orthorhombic (Pca2_1) Hf0.5Zr0.5O2(001) ferroelectric capacitor with Ti-terminated TiN(111) electrodes at zero bias, 8 cation planes thick, ordered alloy, rock-salt TiN strained to fit the film, abrupt single-domain model, polarization counted from cubic fluorite, with 1/6 O added for each outermost cation at its top interface, at the top electrode by PBEsol on r²SCAN+rVV10 geometries (remark: the same calculation in r2SCAN+rVV10 missed its lab check; sensitive to spin; includes any change in the interface's bonding) -> switching-induced shift of the electron injection barrier (P away from minus toward the electrode) 0.12 eV
a shorted capacitor of polar (Pca21) Hf0.5Zr0.5O2 (001) between W(110) electrodes, 8 cation planes thick, ordered alloy, bcc W strained to fit the film, abrupt single-domain model, polarization counted from cubic fluorite, with Ti in place of all the outermost cations at its top interface, at the bottom electrode by LDA on r²SCAN+rVV10 geometries (remark: the same calculation in r2SCAN+rVV10 missed its lab check; includes any change in the interface's bonding) -> switching-induced shift of the electron injection barrier (P away from minus toward the electrode) -0.43 eV
(001)-oriented polar orthorhombic HfO2 (space group Pca2_1) between short-circuited (110)-oriented tungsten electrodes, 8 cation planes thick, bcc W strained to fit the film, abrupt single-domain model, polarization counted from cubic fluorite, with 1/2 N added for each outermost cation at its top interface, at the top electrode by LDA on r²SCAN+rVV10 geometries (remark: the same calculation in r2SCAN+rVV10 missed its lab check; includes any change in the interface's bonding) -> switching-induced shift of the electron injection barrier (P away from minus toward the electrode) -0.04 eV
a shorted capacitor of polar (Pca21) Hf0.5Zr0.5O2 (001) between Mo(110) electrodes, 8 cation planes thick, ordered alloy, bcc Mo strained to fit the film, abrupt single-domain model, polarization counted from cubic fluorite, with W in place of the metal of the electrode's first plane at its top interface, at the top electrode by PBEsol with a finer k-mesh on r²SCAN+rVV10 geometries (remark: the same calculation in r2SCAN+rVV10 missed its lab check; includes any change in the interface's bonding) -> switching-induced shift of the electron injection barrier (P away from minus toward the electrode) -0.46 eV